TbYSb2 [P4/mmm], (110) surface; r²SCAN; work function Φ 4.1 eV
(0001)-oriented LiHf₃N₄ surface [R-3m, #166]; r²SCAN; work function Φ 1.6 eV